DFT results

compound, space group, system, method, remark, electron affinity (EA) [eV]
trigonal MoSSe, P3̄m1, "sheet, 1L", rVV10, doubtful, 3.70
BaMg2Sb2, P-3m1, "(10-11) surface, 11.2 Å film", DFT-PBE, -, 3.80
ordered SnPtS₁.₅Se₂.₅, -, sheet, HSE03, doubtful, 4.39
rhombohedral LuCsS₂ (112̄0), R3̄m, 5.9 Å slab, HSE06@PBE, -, 1.69